crystal	symmetry	case	theory	remark	result
SnGe<sub>3</sub>Si<sub>2</sub>N<sub>8</sub>	#12	neutral vacant germanium site (Va<sub>Ge</sub>) (4-fold site), 28-atom cell	r2SCAN	-	average outward breathing displacement of the defect's nearest neighbours 0.152 Å; maximum host-atom displacement Δr<sub>max</sub> 0.234 Å
LaPd<sub>6</sub>Cu<sub>6</sub>	#12	neutral vacant palladium site (Va<sub>Pd</sub>) (site 2 of 3), 26-atom cell	r2SCAN	-	average outward breathing displacement of the defect's nearest neighbours -0.032 Å; maximum host-atom displacement Δr<sub>max</sub> 0.104 Å
AgNi<sub>2</sub>GaF<sub>8</sub>	#65	neutral vacant fluorine site (Va<sub>F</sub>) (4-fold site), 24-atom cell	r2SCAN	-	average outward breathing displacement of the defect's nearest neighbours -0.423 Å; maximum host-atom displacement Δr<sub>max</sub> 1.226 Å
Sr<sub>2</sub>AlBiO<sub>6</sub>	#87	neutral vacant strontium site (Va<sub>Sr</sub>), 30-atom cell	r2SCAN	-	average outward breathing displacement of the defect's nearest neighbours 0.121 Å; maximum host-atom displacement Δr<sub>max</sub> 0.265 Å
TiTaC	#156	neutral vacant carbon site (Va<sub>C</sub>), 27-atom cell	r2SCAN	-	average outward breathing displacement of the defect's nearest neighbours 0.074 Å; maximum host-atom displacement Δr<sub>max</sub> 0.102 Å
V3Mn2Al2	R-3m	neutral V vacancy (4-fold site), 28-atom cell	r2SCAN	doubtful: the result may have an error that comes from the set-up or the analysis	average outward breathing displacement of the defect's nearest neighbours -0.107 Å
Ta<sub>2</sub>Mo<sub>2</sub>C<sub>3</sub>	#2	neutral tantalum antisite on the molybdenum site (Ta<sub>Mo</sub>), 28-atom cell	r2SCAN	-	average outward breathing displacement of the defect's nearest neighbours -0.004 Å; maximum host-atom displacement Δr<sub>max</sub> 0.036 Å
Ru<sub>2</sub>GaP	#123	neutral vacant gallium site (Va<sub>Ga</sub>), 32-atom cell	r2SCAN	-	average outward breathing displacement of the defect's nearest neighbours -0.027 Å; maximum host-atom displacement Δr<sub>max</sub> 0.140 Å
La<sub>2</sub>PdCu<sub>3</sub>As<sub>4</sub>	#115	neutral palladium antisite on the copper site (Pd<sub>Cu</sub>) (5-fold site), 30-atom cell	r2SCAN	-	average outward breathing displacement of the defect's nearest neighbours 0.057 Å; maximum host-atom displacement Δr<sub>max</sub> 0.065 Å
LuFe<sub>4</sub>Al<sub>8</sub>	#139	neutral vacant aluminum site (Va<sub>Al</sub>) (14-fold site), 26-atom cell	r2SCAN	-	average outward breathing displacement of the defect's nearest neighbours -0.012 Å; maximum host-atom displacement Δr<sub>max</sub> 0.157 Å
RbCrSe<sub>2</sub>	#160	neutral vacant selenium site (Va<sub>Se</sub>) (site 2 of 2), 28-atom cell	r2SCAN	-	average outward breathing displacement of the defect's nearest neighbours 0.166 Å; maximum host-atom displacement Δr<sub>max</sub> 0.166 Å
SrMg<sub>2</sub>Zn<sub>9</sub>	#12	neutral vacant zinc site (Va<sub>Zn</sub>) (site 2 of 3), 36-atom cell	r2SCAN	-	average outward breathing displacement of the defect's nearest neighbours -0.027 Å; maximum host-atom displacement Δr<sub>max</sub> 0.194 Å